Formula; Case; Functional; Remark; Mean size of the quadrupole coupling C_Q of ⁶⁷Zn (over all) [MHz]; Mean size of the quadrupole coupling C_Q of ⁶⁷Zn (over the 3 bonded to 3 O) [MHz]; Mean size of the quadrupole coupling C_Q of ⁶⁷Zn (over the 20 bonded to 4 O) [MHz]
amorphous GaZnO_x (Ga/Zn = 2/1); 24 Zn atoms, defect-free, quenched sample 8; r²SCAN; "such values missed their lab check; a learned potential made the glass"; 25.1; 51.8; 20.8